Calculated properties

Au₃PdLa₄ [No. 25] was studied in DFT (r2SCAN), where its permittivity at 633 nm (ε1) equals -6.7 and its permittivity at 633 nm (ε2) equals 12.
Within DFT (r2SCAN), Sn₂Ta₂ZrHf [No. 107] is found to have a plasma frequency of 3.75 eV, a rms Fermi velocity of 5.12 ×10⁵ m/s, a resistivity times mean free path of 18.6 ×10⁻¹⁶ Ω m², a lowest plasma frequency of 3.53 eV, a highest plasma frequency of 3.85 eV and a resistivity times mean free path along best axis of 18.3 ×10⁻¹⁶ Ω m².
In₂Zn₂F₇ [No. 12] was studied in DFT (r2SCAN), where its resistivity times mean free path along worst axis equals 467 ×10⁻¹⁶ Ω m².
Within hybrid DFT (HSE06), SnCaB₂S₆ [No. 148] is found to have a computed band gap of 1.86 eV.